Computed values

| Compound | Symmetry | System | Theory | Remark | Result |
|---|---|---|---|---|---|
| V_O near the interface of orthorhombic Hf0.5Zr0.5O2 with its (100) face on amorphous Al2O3 | - | 1.3 Å into the amorphous Al2O3 from interface 1, total charge 0, reaction: the O vacancy + H2 → 2 H on its cations | hybrid DFT (HSE06) | one path at one site in one model; the reactants have a lower arrangement; not checked against measurements | EIS − E(site⁰) − E(H2, gas) 1.52 eV |
| bare Mo(110) | - | surface Mo atom (bonded to 10 Mo, and to Cl of the adsorbate; level with the adsorbate-free surface's top heavy atom; one of 6 alike) beside intact adsorbed WCl5, coverage 0.89 per nm² | r2SCAN+rVV10 | at best metastable, as a reacted form is lower | shortest Mo–Mo bond length 2.66 angstrom; longest Mo–Mo bond 3.17 angstrom; surface–adsorbate Mo–Cl bond length 2.73 angstrom |
| single Ga interstitial in amorphous SiO2 containing one OH group for every six Si atoms | - | charge +2, Fermi level at mid-gap, mean over cells' lowest sites | HSE06 on r2SCAN geometries | not checked against measurements; the glass is a bond-switching model | solution energy relative to a free Ga atom 0.27 eV |
| monoclinic ZrO2 | P21/c | La on Zr's site next to Ti on Zr's site, charge -1 | DFT (r2SCAN) | - | net Bader charge of one oxygen atom located 0.9 Å from the centre of the defect -1.21 e; net Bader charge of one oxygen atom located 2.1 Å from the centre of the defect -1.28 e; net Bader charge of one oxygen atom located 2.4 Å from the centre of the defect -1.24 e; net Bader charge of one oxygen atom located 2.6 Å from the centre of the defect -1.35 e; net Bader charge of one zirconium atom located 3.0 Å from the centre of the defect 2.64 e; net Bader charge of one zirconium atom located 3.1 Å from the centre of the defect 2.65 e |